DFT results

DFT-r2SCAN run on tetragonal ruthenium nickel silicide (RuNiSi) (space group P4/nmm) (remark: doubtful: the cell is unstable against strain in DFT) finished: polycrystalline shear modulus in the Voigt-Reuss-Hill approximation = 83.48 GPa, E_Hill = 223.7 GPa, single-crystal elastic constant C11 = 270.4 GPa, single-crystal elastic constant C12 = 224.5 GPa, single-crystal elastic constant C13 = 178.7 GPa, single-crystal elastic constant C33 = 405.0 GPa
PET-OMat-S (machine-learned potential) run on Sn6Si3C (space group I-4m2) finished: single-crystal elastic constant C44 = 31.53 GPa, Hill-averaged Poisson ratio = 0.329, H_V (empirical estimate) = 3.170 GPa, aggregate compressional wave velocity V_P = 4.053 km/s, S-wave velocity of the polycrystalline material = 2.047 km/s, elastic-constant Debye temperature T_D = 228.3 K
SevenNet-0 (machine-learned potential) run on Co2Pb3 (space group P-4c2) finished: frequency of the lowest Γ-point optical mode (negative values denote imaginary frequencies) = -59.99 cm^-1
r2SCAN+D3(BJ) run on C2HgN2Se2 (space group Cmce) finished: atomic volume = 22 Å3/atom
BEEF-vdW run on tetragonal InTe (space group I4/mcm), +1.6% uniaxial strain along [001] finished: optical transition energy (median) = 2.745 eV, energy relative to the unstrained structure = 1.155 meV/atom, σ (uniaxial, tension positive) = 0.667 GPa
DFT-HSE06 run on monoclinic copper germanium telluride (space group Cm), ordered variant in Cm (remark: doubtful: it includes the strain energy of another functional's geometry) finished: enthalpy of formation = -0.1 eV/atom; vs expt.: Cu2GeTe3 (phase not stated): formation enthalpy -92 kJ/mol, or -0.159 eV/atom (298 K, EMF)
MACE-MPA-0 (machine-learned potential) run on Sn2Ge5Se7 (space group R-3m) (remark: without LO-TO splitting) finished: highest Γ-point phonon frequency = 182 cm^-1
B3PW91 run on orthorhombic As1 B4 Bi1 Sb2 (space group Amm2), (001) plane strained biaxially by +0.8% finished: calculated minimum vertical band gap = 1.546 eV, optical transition energy (median) = 5.819 eV
SevenNet-l3i5 (machine-learned potential) run on Pb3SrTa2O9 (space group P-3m1) finished: atomic volume = 16 Å3/atom
HSEsol run on orthorhombic lutetium niobium oxide (Lu3NbO7) (space group Pnma) finished: S-wave velocity of the polycrystalline material = 3.146 km/s, elastic-constant Debye temperature T_D = 449.7 K
DFT-r2SCAN run on tetragonal cadmium zinc telluride (CdZnTe2) (space group P-4m2), +2% axial strain in the [110] direction finished: hole conductivity effective mass (directional harmonic mean) = 0.224 m_0, optical transition energy (median) = 4.634 eV, energy relative to the unstrained structure = 1.168 meV/atom, σ (uniaxial, tension positive) = 0.645 GPa
HSE06+D3 run on triclinic C4 Cl4 S3 (space group P-1), +1.5% (001) biaxial strain, out-of-plane dimension fixed finished: calculated minimum vertical band gap = 3.352 eV, energy relative to the unstrained structure = 0.181 meV/atom, mean in-plane stress (negative in compression) = 0.199 GPa
DFT-PBEsol run on monoclinic potassium aluminum indium antimonide (K2AlInSb2) (space group Cm) finished: bulk elastic modulus = 23 GPa
DFT-r2SCAN run on orthorhombic Hf-Ru-Co compound Hf4Ru3Co (space group Pmmm), (001) plane strained biaxially by -1% finished: mean density of states in a window of roughly ±0.2 eV centred on E_F = 0.355 states/eV per atom, spin polarisation of the electronic states near the Fermi level = 42.96 %, maximum site-projected spin moment = 1.537 μB
DFT-r2SCAN run on CoMn2Ni6 (space group C2/m) finished: mean density of states in a window of roughly ±0.2 eV centred on E_F = 0.676 states/eV per atom, spin polarisation of the electronic states near the Fermi level = -52.28 %, maximum site-projected spin moment = 3.472 μB
DFT-r2SCAN run on tetragonal uranium gold antimonide (UAuSb2) (space group P4/nmm) finished: mean density of states in a window of roughly ±0.4 eV centred on E_F = 0.792 states/eV per atom, maximum site-projected spin moment = 2.445 μB
MACE-MPA-0+D3(BJ) (machine-learned potential) run on rhombohedral Br2 H6 S1 Se1 (space group R3m), (0001) plane strained biaxially by +1% finished: energy relative to the unstrained structure = 0.218 meV/atom, mean in-plane stress (negative in compression) = 0.182 GPa
MS-B86bl run on trigonal copper tin phosphide (Cu2SnP2) (space group P-3m1) finished: mean density of states in a window of roughly ±0.2 eV centred on E_F = 0.429 states/eV per atom
r2SCAN+D3(BJ) run on triclinic C17H10N5O8Se4 (space group P-1) (remark: doubtful) finished: hole conductivity effective mass (directional harmonic mean) = 2.383 m_0
HSE12s run on RbSc2TlSe4 (space group P-6m2), on the lattice of RbY2TlSe4 finished: calculated minimum vertical band gap = 2.741 eV, hole conductivity effective mass (directional harmonic mean) = 0.684 m_0
rVV10 run on triclinic C8H12P4 (space group P-1), under 1.5 GPa finished: calculated energy band gap = 1.9 eV
DFT-HSE06 run on FeCo2InN (space group P4/mmm) finished: calculated energy band gap = 0.0 eV
vdW-DF2 run on orthorhombic barium calcium oxide (BaCa3O4) (space group Cmmm) finished: electron effective mass m* = 0.60 m_0
DFT-r2SCAN run on HfCuF6 (space group R-3m), on the lattice of HfAgF6 finished: magnetic moment = 0.1 μB/atom